According to r²SCAN, BiTi2O6 (P-31m) has a density of 6.25 g/cm³, an energy above competing phases of 235 meV/atom and a cohesive energy of 5.55 eV/atom.
At the r²SCAN level, La4SiO2 (R-3m) shows a density of 6.04 g/cm³, an energy above competing phases of 240 meV/atom, a cohesive energy of 5.50 eV/atom and a states at Fermi level of 0.43 per eV per atom.
At the r2SCAN+rVV10 level, Cd2SnSiAs4 (I-4) shows a density of 5.41 g/cm³, an energy above competing phases of 2 meV/atom and a cohesive energy of 3.08 eV/atom.
At the r²SCAN level, Au2TiAl (Fm-3m) shows a density of 11.78 g/cm³, an energy above competing phases of 33 meV/atom and a states at Fermi level of 0.44 per eV per atom.